Simulation summary

crystal, case, method, remark, "energy of the transition state less that on the clean surface, both relative to the gas [eV]"
reaction Ir(C2H4)2(Cp)* → Ir(C2H4)(Cp)* + C2H4* on Ir(111) precovered with 3.7 NH per nm², 1.61 nm² cell, RPBE//rev-vdW-DF2, "the layer has a lower arrangement that the search missed; the search may have missed a lower arrangement of the layer; a lower path, on which other bonds change too, may exist; DFT didn't follow the whole path; it binds differently on the clean surface; the clean surface's value is doubtful", 0.75
adsorbed HCHO → adsorbed HCO + adsorbed H on Rh(111) bearing 2.5 Me-amd ligands per nm², "1.57 nm² cell, Me-amd: N,N'-dimethylacetamidinate", RPBE//rev-vdW-DF2, the clean surface's cell may differ in width, 0.12
the reaction CH3CH(CH3)OH* → CH3C(CH3)OH* + H* on Mo(110) precovered with 1.7 PhEt per nm², "1.75 nm² cell, PhEt: ethylbenzene", rev-vdW-DF2, this method missed its lab check on clean surfaces' barriers; the search may have missed a lower arrangement of the layer; the clean surface's cell may differ in width, 0.31
reaction Ru(Me-amd)2(CO)2* → Ru(Me-amd)(CO)2* + Me-amd* on Ru(10-15) precovered with 11.8 H per nm², "1.69 nm² cell, Me-amd: N,N'-dimethylacetamidinate", r²SCAN+rVV10//rev-vdW-DF2, "the same calculation in rev-vdW-DF2 missed its lab check on clean surfaces' barriers; the barrier may be far too high, as the path may not begin at the reactant's lowest pose; the saddle has no imaginary mode on a rigid slab; it binds differently on the clean surface", 1.88